{"formula": "NbON", "sg": "I41md", "xc": "r²SCAN+rVV10", "crystallographic density Dx [g cm⁻³]": 5.20, "decomposition energy ΔEd (compound minus competing phases) [meV atom⁻¹]": 117, "cohesive energy Ec [eV atom⁻¹]": 6.74}
{"formula": "Bi3AsTe3", "sg": "R3m", "xc": "r²SCAN+rVV10", "crystallographic density Dx [g cm⁻³]": 7.92, "decomposition energy ΔEd (compound minus competing phases) [meV atom⁻¹]": 34, "cohesive energy Ec [eV atom⁻¹]": 2.77}
{"formula": "Cu5Si2", "sg": "Cmcm", "xc": "r2SCAN", "crystallographic density Dx [g cm⁻³]": 7.10, "decomposition energy ΔEd (compound minus competing phases) [meV atom⁻¹]": 117, "cohesive energy Ec [eV atom⁻¹]": 4.07, "DOS at the Fermi level [per eV per atom]": 0.33}
{"formula": "Hf1 Se1 Te1", "sg": "P3m1, no. 156", "xc": "r²SCAN+D4", "crystallographic density Dx [g cm⁻³]": 7.44, "decomposition energy ΔEd (compound minus competing phases) [meV atom⁻¹]": 8}